triclinic Li2MoN4Sr2 [No. 2]
functional: PBEsol
net magnetization: 0.0 Bohr magnetons per atom

hexagonal Al5IrTh3 [No. 189]
functional: r2SCAN
net magnetization: 0.0 Bohr magnetons per atom

cubic Ca3HSn [No. 221]
functional: r2SCAN
net magnetization: 0.0 Bohr magnetons per atom

orthorhombic Li2O6SnTe [No. 34]
functional: r2SCAN
net magnetization: 0.0 Bohr magnetons per atom

hexagonal PbPt [No. 194]
functional: r2SCAN
net magnetization: 0.0 Bohr magnetons per atom

hexagonal Cs2NaSb [No. 194]
functional: r2SCAN
net magnetization: 0.0 Bohr magnetons per atom

orthorhombic B2LaRu2 [No. 70]
functional: r2SCAN
net magnetization: 0.0 Bohr magnetons per atom

trigonal H2SeY2 [No. 164]
functional: r2SCAN
net magnetization: 0.0 Bohr magnetons per atom

hexagonal CaPPt [No. 194]
functional: r2SCAN+rVV10
net magnetization: 0.0 Bohr magnetons per atom

Cu2ZrIn [Fm-3m]
functional: r2SCAN
net magnetization: 0.0 Bohr magnetons per atom

orthorhombic AsO4Sb [No. 62]
functional: r2SCAN
net magnetization: 0.0 Bohr magnetons per atom

zinc-blende InP [No. 216]
functional: r2SCAN+rVV10
net magnetization: 0.0 Bohr magnetons per atom